Task: estimate the r2SCAN+U result for InNiO₃ (P31c).
Answer: maximum local moment m_max 1.67 Bohr magnetons, net magnetization 0.00 T and min(E_non-FM) − EFM -1 meV per magnetic atom